Computed values

- Ta2MoB6 (P6/mmm): r²SCAN unscreened Drude plasma energy 6.02 eV, smallest principal Drude plasma energy ħω_p 5.82 eV, −ε_1/ε_2 at 633 nm 0.71, solar absorptance at zero transmittance 24 %, luminous transmittance of a 10 nm thick film 20 %, width of the photon-energy range with hyperbolic dispersion 0.00 eV
- Sc2Pt3Ge2 (#55): r²SCAN unscreened Drude plasma energy 2.24 eV, smallest principal Drude plasma energy ħω_p 1.55 eV, position of the lowest plasmon resonance 17.17 eV, solar absorptance at zero transmittance 50 %, luminous transmittance of a 10 nm thick film 21 %, width of the photon-energy range with hyperbolic dispersion 0.00 eV
- Y3Ir2In3 (#189): r²SCAN unscreened Drude plasma energy 3.88 eV, smallest principal Drude plasma energy ħω_p 3.38 eV, position of the lowest plasmon resonance 13.93 eV, −ε_1/ε_2 at 633 nm 0.36, solar absorptance at zero transmittance 36 %, luminous transmittance of a 10 nm thick film 28 %
- La2MgNi3Sb4 (P-4m2): r²SCAN unscreened Drude plasma energy 2.71 eV, smallest principal Drude plasma energy ħω_p 2.16 eV, position of the lowest plasmon resonance 14.55 eV, solar absorptance at zero transmittance 49 %, luminous transmittance of a 10 nm thick film 27 %, width of the photon-energy range with hyperbolic dispersion 0.00 eV
- Ta4SiC2P (#187): r²SCAN unscreened Drude plasma energy 4.24 eV, smallest principal Drude plasma energy ħω_p 4.19 eV, position of the lowest plasmon resonance 22.05 eV, solar absorptance at zero transmittance 43 %, luminous transmittance of a 10 nm thick film 20 %, width of the photon-energy range with hyperbolic dispersion 0.00 eV
- ScPtCu (#63): r²SCAN unscreened Drude plasma energy 4.80 eV, smallest principal Drude plasma energy ħω_p 3.36 eV, position of the lowest plasmon resonance 13.11 eV, solar absorptance at zero transmittance 47 %, luminous transmittance of a 10 nm thick film 28 %, width of the photon-energy range with hyperbolic dispersion 0.10 eV
- Y4IrIn3 (#123): r²SCAN unscreened Drude plasma energy 3.80 eV, smallest principal Drude plasma energy ħω_p 2.68 eV, position of the lowest plasmon resonance 12.40 eV, solar absorptance at zero transmittance 43 %, luminous transmittance of a 10 nm thick film 25 %, width of the photon-energy range with hyperbolic dispersion 0.00 eV
- Y6Mg23Ru (#225): r²SCAN unscreened Drude plasma energy 2.32 eV, position of the lowest plasmon resonance 11.29 eV, −ε_1/ε_2 at 633 nm 0.72, solar absorptance at zero transmittance 27 %, luminous transmittance of a 10 nm thick film 23 %, interband ε_2 averaged over 800–2500 nm 62
- CaRhZn11 (C2/m): r²SCAN unscreened Drude plasma energy 5.00 eV, smallest principal Drude plasma energy ħω_p 4.20 eV, position of the lowest plasmon resonance 12.38 eV, −ε_1/ε_2 at 633 nm 0.72, solar absorptance at zero transmittance 28 %, luminous transmittance of a 10 nm thick film 23 %
- TmIn (#221): r²SCAN unscreened Drude plasma energy 4.60 eV, position of the lowest plasmon resonance 12.90 eV, interband absorption onset energy 0.36 eV, −ε_1/ε_2 at 633 nm 0.16, solar absorptance at zero transmittance 38 %, luminous transmittance of a 10 nm thick film 17 %
- Y4ZnSe2S (#10): r²SCAN unscreened Drude plasma energy 2.72 eV, smallest principal Drude plasma energy ħω_p 2.45 eV, position of the lowest plasmon resonance 14.89 eV, −ε_1/ε_2 at 633 nm 0.14, solar absorptance at zero transmittance 53 %, luminous transmittance of a 10 nm thick film 48 %
- Ta2Pd (#69): r²SCAN unscreened Drude plasma energy 5.78 eV, smallest principal Drude plasma energy ħω_p 5.02 eV, position of the lowest plasmon resonance 15.69 eV, −ε_1/ε_2 at 633 nm 0.12, solar absorptance at zero transmittance 36 %, luminous transmittance of a 10 nm thick film 17 %
- Y2ZrRhPt2Zn3 (#38): r²SCAN unscreened Drude plasma energy 3.50 eV, smallest principal Drude plasma energy ħω_p 2.74 eV, position of the lowest plasmon resonance 13.98 eV, −ε_1/ε_2 at 633 nm 0.18, solar absorptance at zero transmittance 40 %, luminous transmittance of a 10 nm thick film 30 %
- SrTiPt (#129): r²SCAN unscreened Drude plasma energy 3.32 eV, smallest principal Drude plasma energy ħω_p 1.39 eV, position of the lowest plasmon resonance 10.83 eV, solar absorptance at zero transmittance 54 %, luminous transmittance of a 10 nm thick film 36 %, width of the photon-energy range with hyperbolic dispersion 0.00 eV
- La2Ir9Al16 (#71): r²SCAN unscreened Drude plasma energy 3.70 eV, smallest principal Drude plasma energy ħω_p 1.77 eV, position of the lowest plasmon resonance 16.71 eV, solar absorptance at zero transmittance 46 %, luminous transmittance of a 10 nm thick film 31 %, width of the photon-energy range with hyperbolic dispersion 0.00 eV
- ScCo4Cu (#216): r²SCAN unscreened Drude plasma energy 4.44 eV, position of the lowest plasmon resonance 11.07 eV, −ε_1/ε_2 at 633 nm 0.56, solar absorptance at zero transmittance 35 %, luminous transmittance of a 10 nm thick film 24 %, interband ε_2 averaged over 800–2500 nm 51
- SrIr6SiAs3 (#187): r²SCAN unscreened Drude plasma energy 3.00 eV, smallest principal Drude plasma energy ħω_p 2.42 eV, position of the lowest plasmon resonance 21.29 eV, solar absorptance at zero transmittance 49 %, luminous transmittance of a 10 nm thick film 20 %, width of the photon-energy range with hyperbolic dispersion 0.00 eV
- La8CuAl2 (#12): r²SCAN unscreened Drude plasma energy 2.18 eV, smallest principal Drude plasma energy ħω_p 2.01 eV, position of the lowest plasmon resonance 11.45 eV, −ε_1/ε_2 at 633 nm 0.36, solar absorptance at zero transmittance 34 %, luminous transmittance of a 10 nm thick film 19 %
- La3Nb2N6 (#139): r²SCAN unscreened Drude plasma energy 2.82 eV, smallest principal Drude plasma energy ħω_p 0.46 eV, position of the lowest plasmon resonance 12.88 eV, solar absorptance at zero transmittance 68 %, luminous transmittance of a 10 nm thick film 60 %, width of the photon-energy range with hyperbolic dispersion 0.69 eV
- Rh3IrAl4 (#47): r²SCAN unscreened Drude plasma energy 4.63 eV, smallest principal Drude plasma energy ħω_p 4.49 eV, position of the lowest plasmon resonance 20.10 eV, solar absorptance at zero transmittance 48 %, luminous transmittance of a 10 nm thick film 33 %, width of the photon-energy range with hyperbolic dispersion 0.00 eV
- V2Rh3Ir3 (#187): r²SCAN unscreened Drude plasma energy 4.90 eV, smallest principal Drude plasma energy ħω_p 4.54 eV, position of the lowest plasmon resonance 9.19 eV, solar absorptance at zero transmittance 33 %, luminous transmittance of a 10 nm thick film 6 %, width of the photon-energy range with hyperbolic dispersion 0.00 eV
- Y2RuSi (#11): r²SCAN unscreened Drude plasma energy 2.74 eV, smallest principal Drude plasma energy ħω_p 2.03 eV, position of the lowest plasmon resonance 15.12 eV, −ε_1/ε_2 at 633 nm 0.24, solar absorptance at zero transmittance 42 %, luminous transmittance of a 10 nm thick film 29 %
- CaPdCuGa (R3m): r²SCAN unscreened Drude plasma energy 6.57 eV, smallest principal Drude plasma energy ħω_p 4.00 eV, position of the lowest plasmon resonance 11.51 eV, −ε_1/ε_2 at 633 nm 2.3, solar absorptance at zero transmittance 30 %, luminous transmittance of a 10 nm thick film 62 %
- TaNb14Rh (#123): r²SCAN unscreened Drude plasma energy 6.80 eV, position of the lowest plasmon resonance 10.54 eV, −ε_1/ε_2 at 633 nm 0.31, solar absorptance at zero transmittance 31 %, luminous transmittance of a 10 nm thick film 18 %, width of the photon-energy range with hyperbolic dispersion 0.00 eV